Calculated properties

When atomic Pb on a single PtSe2 sheet (1T polytype, isolated adatom) is calculated with transition-state theory on r2SCAN+rVV10 (remark: this method missed its lab check on barriers; may depend on the cell and k-mesh; only a scale, as the barrier is under 3 kT), the Γ_hop per path in the easiest direction at 25 °C is 1.3e+11 s⁻¹, the Γ_hop per path in the easiest direction at 100 °C is 2.1e+11 s⁻¹, the Γ_hop per path in the easiest direction at 250 °C is 3.4e+11 s⁻¹ and the Γ_hop per path in the easiest direction at 400 °C is 4.5e+11 s⁻¹.
We ran r2SCAN+rVV10//rev-vdW-DF2 on CH2OH on Ru(10-15) precovered with C10H14 (p-cymene) at 0.6 per nm² (1.69 nm² cell, cymene: p-cymene) (remark: the same calculation in rev-vdW-DF2 missed its lab check on clean surfaces; the search may have missed a lower arrangement of the layer; the clean surface's cell may differ in width) and found that its change in E_ads with respect to the pristine surface (positive = less strongly bound) is 0.01 eV.
When the reaction O-AlMe2* + O3 → O-AlMe(OOOMe)* (oxidant's insertion; following O-H* + AlMe3 → O-AlMe2* + CH4; the grafted Al is bonded to one O and one OH of the surface) on silanol-terminated SiO2(101) in the α-cristobalite structure, α_OH = 4.9 OH/nm² (single silanols only) (surface cell area 1.63 nm²) is calculated with r2SCAN+rVV10 (remark: the surface has already gained unpaired spins), the zero-point vibrational energy (ZPVE) correction to the barrier height, measured from the adsorbed state is 0.01 eV and the ΔZPE_ads before reaction is -0.05 eV.
We ran r2SCAN ΔSCF on r2SCAN+rVV10 geometries on a surface Hf atom (bonded to 5 O, and to F and C of the adsorbate; 1.4 Å below the adsorbate-free surface's top heavy atom) beside reacted hexafluorobutadiene (split into C4F4 (on Hf and O) and 2 × F (on Hf)) on pristine monoclinic HfO2(001) (areal coverage of 0.95 per square nanometer) (remark: its lab check passed, but had no case like this; the surface is metastable, as it has a lower form; its calibration, in a metal, may not carry over; other products may be lower; less sure for a transition metal in a compound) and found that its BE(Hf 4f7/2) relative to E_vac of the surface prior to adsorption (single-line experimental calibration) is 22.39 eV.
When an In atom (neighbours O at 2.13, 2.16, 2.19, 2.22, 2.25 and 2.37 Å; nearest metal In at 3.26 Å; 2.53 Å from the defect) at interstitial H (charge +1; as a hydroxyl; nearest metals In at 2.5 Å, In at 2.7 Å, In at 2.7 Å, In at 2.8 Å and In at 2.9 Å) in In-Ga-O in the amorphous phase (In:Ga at. ratio 2:1) is calculated with DFT-r2SCAN (remark: such values missed their lab check, which had only other elements; a learned potential made the glass), the ¹¹⁵In quadrupolar coupling constant C_Q is 180 MHz and the EFG asymmetry parameter η is 0.48.
When the complex formed by a missing O atom and a Zr dopant on a Ga site (V_O–Zr_Ga) in monoclinic gallia (Ga site: 6-fold O coordination, mean distance 2.00 Å, O site: 3-fold Ga coordination, mean distance 1.87 Å, net moment 0 μB (q = +1) and 1 μB (q = 0)) is calculated with DD-r2SCAN (remark: the pair isn't bound at some charges; such values missed their lab check), the vertical excitation energy from the defect level to the CBM, initial charge state 0 is 2.04 eV.
When an O vacancy with 2 N in place of 2 O beside it near the interface of amorphous SiO2 on β-Ga2O3(-201) (1.0 Å into β-Ga2O3 from interface 1) is calculated with DFT-r2SCAN (remark: one site in one model; one charge is only metastable; the defect moves or rebonds away from this site; includes a wider rearrangement of the stack; the same calculation in HSE06 missed its lab check), the charge transition level (CTL) 0/-1 with the β-Ga2O3 VBM set to zero is 4.69 eV and the charge transition level (CTL) 0/-2 with the β-Ga2O3 VBM set to zero is 3.94 eV.
We ran LAK on r2SCAN geometries on an In atom (bonded to 6 O; 3.56 Å from the defect) at interstitial H (charge -1; as a hydroxyl; nearest metals In at 2.4 Å, In at 2.6 Å, In at 2.8 Å, In at 2.8 Å and In at 3.5 Å) in In-Ga-O in the amorphous phase (In:Ga at. ratio 3:1) (remark: such values missed their lab check, which had only other elements; a learned potential made the glass; it may ionize in a larger cell; metals trap two of the electrons, and in HSE06 such forms are almost never as stable as charge +1; includes a lasting rearrangement of the glass) and found that its ¹¹⁵In quadrupolar coupling constant C_Q is 169 MHz.
When Ge on Y's site in cubic Y2O3 [Ia-3] (on the Y site with 6 O neighbours at a mean 2.28 Å, net spin 0 μB at charge -1 and 1 μB at charge -2, in a metastable form at charge -1) is calculated with HISS (remark: one vibration describes it poorly; from an extrapolated curve; such values missed their lab check), the HR factor, q = -2, starting at the q = -1 geometry is 73.
We ran DFT-r2SCAN on Cl occupying the oxygen site in a-InGaZnO4 (where the host O had one 1.97 Å bond to Zn and three bonds to In of 2.06, 2.20 and 2.21 Å) (remark: a learned potential made the glass; not checked against measurements; one site in one model) and found that its Fermi level, counted upwards from the conduction band minimum, at which the ion takes two electrons and parts into a neutral O vacancy and a distant ion (charge +1) is 0.10 eV.
When Rh at an interstitial site (Rh_i) in α-aluminium oxide [R-3c] (charge 0, spin 1/2, about C1 symmetry, nucleus: Al with 5 O at 1.78 to 2.20 Å and 1 Rh at 2.16 Å, 2.16 Å from the atom with the most spin) is calculated with r2SCAN on HSE06 geometries, the e²qQ/h of ²⁷Al is -16.2 MHz and the spin-up minus spin-down electron count in the atom's Voronoi cell is -0.024 electrons.
When Na on Si's site in HfSiO4 [I41/amd] is calculated with DFT-HSE06 (remark: a further charge may be stable), the max. stable charge state q is 3 e and the lowest stable defect charge state is -3 e.
We ran rev-vdW-DF2 on SiCl3CH3 adsorbed on Co/Si-terminated CoSi2(110) (remark: this method missed its lab check) and found that its ΔE_ads (negative for stable adsorption) is -0.48 eV and its formation energy with CH4(g), SiH4(g), HCl(g) and H2(g) as reference species is -2.86 eV.
We ran DD-r2SCAN on H at an interstitial site (H_i) in 2H-molybdenum(IV) sulfide [P63/mmc] (N↑ − N↓ equivalent to 1 μB at q = 0 and 0 μB at q = -1) and found that its ε(0/-1) − E_v is 1.12 eV and its E_c − ε(0/-1) is 0.25 eV.
We ran r2SCAN+rVV10 on XeF2 on the clean bixbyite In2O3(111) surface (molecular adsorption, coverage 0.56 nm⁻²) (remark: not checked against measurements; at best metastable, as a reacted form is lower in r2SCAN+rVV10) and found that its binding energy to the surface (negative if bound) is -0.89 eV.
When a C atom (in C6H18N3Si; bonded to 3 H and N; one of 6 alike) of the adsorbed product of the step N-H* + SiH(NMe2)3 → N-Si(NMe2)3* + H2 on β-Si3N4(0001) (6.0 NH2/nm², 6.0 NH/nm²) (areal coverage of 0.67 per square nanometer) is calculated with PBEsol ΔSCF on r2SCAN+rVV10 geometries (remark: not checked against measurements; the product may have lower forms), the shift in carbon 1s binding energy from that of carbon bonded to 3 H and N in tris(dimethylamino)silane vapour is -1.12 eV.